With r2SCAN with HSE06 band edges, we obtain for substitutional chromium on the hafnium site in CaBi₂HfO₆ (space group R3) (remark: further charges may be stable) a double donor level (+2/+1) above E_v of 1.39 eV and a double donor level (+2/+1) below E_c of 2.90 eV. With DFT-HSE06, we obtain for a native tellurium interstitial in Cu₂SiTe₃ (space group Cc) (remark: further charges may be stable) a transition level (0/-2) above E_v of 0.73 eV and a transition level (0/-2) below E_c of 0.14 eV. Calculations on substitutional iron on the zirconium site in a-Zr₃₃.₃₃O₆₆.₆₇ (mean value for the sites sampled) with DFT-HSE06 (remark: this method failed its lab check; a learned potential made the glass; the carrier often lies away from the defect) yield a triple acceptor level (-2/-3) above E_v of 4.98 eV and a triple acceptor level (-2/-3) below E_c of 0.23 eV. Calculations on substitutional oxygen on the phosphorus site in IrP₂ (space group P2₁/c) (Wyckoff 4e, x = 0.34, y = 0.62, z = 0.13) with DD-RSH-CAM (remark: further charges may be stable) yield a donor level (+1/0) above E_v of 0.49 eV, a donor level (+1/0) below E_c of 0.45 eV, an acceptor level (0/-1) above E_v of 0.76 eV and an acceptor level (0/-1) below E_c of 0.18 eV. Calculations on N on S's site in AgCu2AsS4 (space group I-42m) with DD-RSH-CAM yield an acceptor level (0/-1) above E_v of 0.68 eV and an acceptor level (0/-1) below E_c of 0.81 eV. With DFT-HSE06, we obtain for an arsenic-site vacancy in MgBeSn₂As₄ (space group I4̄) a donor level (+1/0) above E_v of 0.21 eV, a donor level (+1/0) below E_c of 1.06 eV, an acceptor level (0/-1) above E_v of 0.52 eV and an acceptor level (0/-1) below E_c of 0.75 eV. Calculations on substitutional zinc in cubic diamond (C) with DFT-HSE06 (remark: further charges may be stable) yield a donor level (+1/0) above E_v of 1.05 eV, a donor level (+1/0) below E_c of 4.26 eV, an acceptor level (0/-1) above E_v of 1.96 eV, an acceptor level (0/-1) below E_c of 3.34 eV, a double acceptor level (-1/-2) above E_v of 3.07 eV and a double acceptor level (-1/-2) below E_c of 2.23 eV. With r2SCAN with HSE06 band edges, we obtain for a native barium interstitial in LiBa₂ReN₄ (space group P2₁/m) (remark: further charges may be stable) a double donor level (+2/+1) above E_v of 2.61 eV, a double donor level (+2/+1) below E_c of 0.21 eV and a donor level (+1/0) above E_v of 2.77 eV. Calculations on a tantalum-site vacancy in Sr₂InTaO₆ (space group C2/m) with DD-RSH-CAM yield a triple donor level (+3/+2) above E_v of 2.08 eV, a triple donor level (+3/+2) below E_c of 5.03 eV, a double donor level (+2/+1) above E_v of 2.38 eV and a double donor level (+2/+1) below E_c of 4.73 eV. With DFT-HSE06, we obtain for a selenium-site vacancy in 3R-MoSeS (space group R3m) an acceptor level (0/-1) above E_v of 0.65 eV, an acceptor level (0/-1) below E_c of 0.72 eV, a double acceptor level (-1/-2) above E_v of 1.09 eV and a double acceptor level (-1/-2) below E_c of 0.27 eV. Calculations on substitutional lanthanum on the calcium site in CaV₂O₆ (space group C2/m) with r2SCAN with HSE06 band edges (remark: further charges may be stable) yield a donor level (+1/0) above E_v of 3.54 eV and a donor level (+1/0) below E_c of 0.97 eV. With r2SCAN with HSE06 band edges, we obtain for an oxygen-site vacancy in Hf₃O₃N₂ (space group Cm) (Wyckoff position 2a (0.91, 0, 0.82)) a donor level (+1/0) above E_v of 2.59 eV and a donor level (+1/0) below E_c of 1.96 eV. Calculations on substitutional arsenic on the sulfur site in PtS₂ (space group R3̄m) with DD-RSH-CAM yield an acceptor level (0/-1) above E_v of 0.75 eV and an acceptor level (0/-1) below E_c of 1.39 eV. With r2SCAN with HSE06 band edges, we obtain for Tb on Ba's site in BaMg(CO3)2 (space group R-3c) (remark: further charges may be stable; 4f levels left out) a transition level (+1/-1) above E_v of 4.71 eV, a transition level (+1/-1) below E_c of 1.57 eV and a double acceptor level (-1/-2) below E_c of 0.77 eV. Calculations on an oxygen-site vacancy in BaPd(PO₄)₂ (space group C2/m) (on the 4i (0.32, 0, 0.88) site) with DFT-HSE06 (remark: further charges may be stable) yield a donor level (+1/0) above E_v of 1.73 eV and a donor level (+1/0) below E_c of 0.88 eV. Calculations on zinc on the tungsten site in ZnWN₂ (space group P6₃/mmc) with DFT-HSE06 yield a double acceptor level (-1/-2) above E_v of 0.11 eV and a double acceptor level (-1/-2) below E_c of 0.85 eV. Calculations on sulfur on the aluminum site in chalcopyrite CuAlS₂ (space group I4̄2d) with DFT-HSE06 yield a donor level (+1/0) above E_v of 0.48 eV and a donor level (+1/0) below E_c of 2.68 eV. With DFT-HSE06, we obtain for Be on Al's site in theta-Al2O3 (space group C2/m) (site 4i at 0.09 0 0.3) (remark: further charges may be stable) a donor level (+1/0) above E_v of 0.29 eV and a donor level (+1/0) below E_c of 6.29 eV. Calculations on substitutional oxygen on the nitrogen site in PtN₂ (space group Pa3̄) with DD-RSH-CAM yield a donor level (+1/0) above E_v of 1.40 eV and a donor level (+1/0) below E_c of 0.65 eV. With PBE0, we obtain for the calcium-nitrogen pair (Ca_La–N_O) in rhombohedral perovskite LaAlO₃ a transition level (+4/+3) above E_v of 0.97 eV, a triple donor level (+3/+2) above E_v of 1.78 eV and a double acceptor level (-1/-2) above E_v of 2.58 eV. Calculations on substitutional gadolinium on the magnesium site in hexagonal Mg₃BN₃ (site 2b, x/a = 0, y/b = 0, z/c = 0.25) with r2SCAN with HSE06 band edges (remark: 4f levels left out) yield a donor level (+1/0) above E_v of 2.46 eV. With DD-RSH-CAM, we obtain for germanium on the nitrogen site in wurtzite-derived MgGeN₂ (Wyckoff position 4a (0.1, 0.14, 0.41)) (remark: further charges may be stable) a double donor level (+2/+1) above E_v of 1.28 eV. With r2SCAN with HSE06 band edges, we obtain for Fe on Nb's site in Sr2GaNbO6 (space group I4/m) (remark: further charges may be stable) a double donor level (+2/+1) above E_v of 0.02 eV, a double donor level (+2/+1) below E_c of 4.93 eV, an acceptor level (0/-1) above E_v of 2.13 eV and an acceptor level (0/-1) below E_c of 2.83 eV. With DD-RSH-CAM, we obtain for a native zirconium interstitial in Zr(PO₄)F (space group C2/c) (remark: further charges may be stable) a donor level (+1/0) above E_v of 6.94 eV and a donor level (+1/0) below E_c of 1.74 eV.